Ba3Fe2AlO9 (P-3m1), Ca substituting for Ba (site 2 of 2), 1 in 9
functional: HSE06 hybrid DFT
remark: doubtful: it includes the strain energy of another functional's geometry
substitution energy: -0.60 eV

MgZn₂O₃ (Amm2, #38), Cu at the Zn position (Cu_Zn) (site 3 of 4), 1 in 8
functional: r2SCAN+rVV10
a-axis length: 4.268 Å
cell length b: 3.471 Å
unit cell dimension c: 17.95 Å
average nearest-neighbor distance at the 5-coordinate dopant site: 2.035 Å
ΔV/V (per-atom volumes): -0.247 %

Ag₂Al (C2/c, #15)
functional: BEEF-vdW
density of electronic states g(E) within roughly 0.2 eV on either side of the Fermi level: 0.308 states/eV per atom

VTaO₄ (P2/c, #13), neutral vanadium monovacancy (v_V), 24-atom cell
functional: r2SCAN meta-GGA
total spin magnetic moment of the cell: 3 Bohr magnetons
maximum local spin moment: 0.892 Bohr magnetons

BSb (P4₂/mnm, #136)
functional: HSEsol
m_e*: 0.33 m_0

RhPt₅In₂ (Pbam, #55), neutral Pt monovacancy (V_Pt) (site 3 of 3), 32-atom cell
functional: r2SCAN meta-GGA
average nearest-neighbor outward relaxation at the defect site: -0.043 Å
maximum host-atom displacement Δr_max: 0.202 Å

Y₂OsNiGe₄ (Pm, #6)
functional: PBEsol+DMFT
calculated bandgap: 0.00 eV

Sr2Sc2O5 (C2/m), (010) surface, 8.2 Å film
functional: r2SCAN meta-GGA
ionization energy: 4.44 eV

AlAsO₄ (P2₁, #4), (100) surface plane, 8.9 Å film
functional: AM05
remark: doubtful: a missing or small moment may come from starting with too little spin, or none
WF: 7.16 eV

In₂AlNP₂ (Imm2, #44), (010) surface plane, 5.9 Å film
functional: HSE06 hybrid DFT
calculated bandgap: 0.43 eV

ordered In₀.₂₅Al₀.₇₅P (P-4m2, #115), Sn at the Al position (Sn_Al) (site 1 of 2), 1 in 12
functional: HSE06 hybrid DFT
remark: doubtful: the cell isn't fully relaxed
calculated largest E_g near the Fermi energy: 1.841 eV
calculated highest occupied to lowest unoccupied eigenvalue gap: 0.000 eV

L12 TaRh₃, W at the Rh position (W_Rh), 1 in 24
functional: BLYP
remark: doubtful: it includes the strain energy of another functional's geometry
substitution energy: 1.03 eV

Ba₂Ta₂O₇ (C2/m, #12), (110) surface plane, 6.2 Å film
functional: HSE06 hybrid DFT
ionization energy: 7.00 eV

Pt₃Zn₂, film with its surfaces parallel to the (0001) planes, about 11 Å thick ({111} on the underlying cubic axes), with Ir for the outermost Pt
functional: SCAN+rVV10
density of electronic states g(E) within roughly 0.2 eV on either side of the Fermi level: 0.745 states/eV per atom

AuAg₃ (I4/mmm, #139), neutral Ag monovacancy (V_Ag) (site 2 of 2), 32-atom cell
functional: r2SCAN meta-GGA
remark: doubtful
density of electronic states g(E) within roughly 0.4 eV on either side of the Fermi level: 0.253 states/eV per atom

Nb₃WCo₂ (P4/mmm, #123)
functional: r2SCAN meta-GGA
density of electronic states g(E) within roughly 0.4 eV on either side of the Fermi level: 0.615 states/eV per atom
spin polarization around the Fermi energy: 34.24 %
maximum local spin moment: 1.675 Bohr magnetons

HfZrTaS6, sheet
functional: r2SCAN meta-GGA
density of electronic states g(E) within roughly 0.4 eV on either side of the Fermi level: 0.379 states/eV per atom

CaCoGa₄ (Pmma, #51)
functional: DFT (PBEsol)
E_form: -0.44 eV/atom

rhombohedral BaTiO₃, Si at the Ti position (Si_Ti), 25% Si
functional: DD-RSH-CAM
calculated largest E_g near the Fermi energy: 5.793 eV
calculated highest occupied to lowest unoccupied eigenvalue gap: 5.793 eV
measured: BaTiO3 (P4mm): band gap 3.2 eV (undoped)

Ca₄IrO₆ (R-3c, #167), vanadium at the Ir position, 1 in 4
functional: r2SCAN+rVV10
total spin magnetic moment of the cell: 2 Bohr magnetons
maximum local spin moment: 0.442 Bohr magnetons

In₃Al₂P₄Sb (R3m, #160), (11-20) surface plane, 6.2 Å film
functional: DFT (PBEsol)
surface energy γ: 0.72 J/m2

Mg₂CuAs₂O₈ (P-1, #2), neutral O monovacancy (V_O) (site 1 of 4), 26-atom cell
functional: r2SCAN meta-GGA
total spin magnetic moment of the cell: 2 Bohr magnetons
maximum local spin moment: 0.694 Bohr magnetons

Mg₂NbPd₃ (P4/mmm, #123), (110) surface plane, 10.3 Å film
functional: DFT-LDA
remark: doubtful: it includes the strain energy of another functional's geometry
surface energy γ: 1.73 J/m2

YRuZn₄ (F-43m, #216)
functional: DFT (PBEsol)
density of electronic states g(E) within roughly 0.4 eV on either side of the Fermi level: 0.550 states/eV per atom

PtAuAgZn (P4mm, #99), (110) surface plane, 8.1 Å film
functional: optB88-vdW
WF: 4.77 eV

La₆InPbGe (P-6, #174)
functional: PET-OMAD-S (machine-learned potential)
Voigt–Reuss–Hill shear modulus: 8.60 GPa
polycrystalline Young's modulus (Hill): 24.11 GPa
highest Γ-point phonon frequency of the simulation cell: 168.9 cm^-1
excess enthalpy over a mechanical mixture of P-62m La₆InGe₂ and P-62m La₆InPb₂: -12.74 meV per atom
ν (Hill average): 0.402
polycrystalline longitudinal elastic wave velocity v_l: 2.696 km/s

Y₂Ni₄ZnAs₃ (C222, #21), Co at the Ni position (Co_Ni) (site 2 of 3), 1 in 12
functional: DFT (PBEsol)
density of electronic states g(E) within roughly 0.4 eV on either side of the Fermi level: 0.573 states/eV per atom
spin polarization around the Fermi energy: -5.66 %
maximum local spin moment: 0.790 Bohr magnetons

SrBeSbH (P3m1, #156), neutral Sr monovacancy (V_Sr), 72-atom cell, from the pure elements
functional: r2SCAN meta-GGA
remark: doubtful
formation energy E_f: 5.11 eV

RuRhPtAl3 (Amm2), (010) surface, 6.2 Å film
functional: mBEEF
WF: 4.97 eV

La₄Zn₂In (R-3m, #166), (0001) surface plane, 8.4 Å film
functional: DFT (PBEsol)
density of electronic states g(E) within roughly 0.2 eV on either side of the Fermi level: 1.380 states/eV per atom

ScIn2AlO6 (C2/m), As substituting for O (3-fold site), 1 in 24
functional: r2SCAN meta-GGA
calculated largest E_g near the Fermi energy: 0.834 eV
calculated highest occupied to lowest unoccupied eigenvalue gap: 0.834 eV

corundum-type Ti₂O₃, Al at the Ti position (Al_Ti), 1 in 16
functional: DFT (PBEsol)
density of electronic states g(E) within roughly 0.4 eV on either side of the Fermi level: 0.531 states/eV per atom